SevenNet-l3i5+D3(BJ) (machine-learned potential) run on KNaNb2O6 (space group P4/mmm) finished: alloy formation enthalpy from the Pm-3m parent compounds KNbO3 and NaNbO3 = 0.450 meV per atom
SevenNet-l3i5+D3(BJ) (machine-learned potential) run on KNa3Nb4O12 (space group Im-3m) (remark: doubtful: the cell and its end members may not have kept one structure) finished: alloy formation enthalpy from the Pm-3m parent compounds KNbO3 and NaNbO3 = 0.353 meV per atom